Task: estimate the rev-vdW-DF2 result for Ni(CH2CHCH) adsorbed on Ni(111) (remark: this method missed its lab check).
Answer: formation energy relative to Ni(s), CH4(g) and H2(g) 3.53 eV

Task: estimate the optB88-vdW//rev-vdW-DF2 result for CH2C adsorbed on Mo(110) (remark: the same calculation in rev-vdW-DF2 missed its lab check; some starts fell apart, so it may be short-lived).
Answer: E_form using CH4 gas and H2 gas as references 1.34 eV

Task: estimate the RPBE//rev-vdW-DF2 result for adsorbed RuCl2(CO)2 on Ru(0001) with preadsorbed N at 5.9 atoms/nm² (surface cell area 1.02 nm²) (remark: the same calculation in rev-vdW-DF2 missed its lab check on clean surfaces).
Answer: formation energy w.r.t. Ru(s) + CH4(g) + H2O(g) + HCl(g) + H2(g) 3.05 eV and shift in adsorption energy vs. the clean surface (positive if weaker) 1.37 eV

Q: What does r²SCAN+rVV10//rev-vdW-DF2 give for adsorbed cyclo-CH(O)CHCH2CHCHCH on the (211) surface of rhodium (remark: the same calculation in rev-vdW-DF2 missed its lab check; the slab's lower magnetic state isn't used)?
A: The formation energy relative to H2O(g), CH4(g) and H2(g) is 5.66 eV.

Task: estimate the HSE06 result for substitutional F at the O site in amorphous InGaZnO4 (on the site of the oxygen atom that had bonds of 1.86, 1.97 and 2.21 Å to Ga, Zn and In, E_F at the bottom of the conduction band, with respect to ½F2 and ½O2) (remark: a learned potential made the glass; not checked against measurements; one site in one model).
Answer: defect formation energy, q = +1 -0.66 eV

Q: What does rev-vdW-DF2 give for the PH2 adsorbate on Ir(111) (remark: this method missed its lab check)?
A: The E_form using PH3 gas and H2 gas as references is -2.17 eV.